## α-MoB(001) on a fluorite-type radium fluoride (110) substrate
r2SCAN+rVV10 with HSE06 band edges results
remark: this method failed a lab check: a barrier's change between two metals on one substrate
electron Schottky barrier: 2.59 eV
hole Schottky barrier: 5.21 eV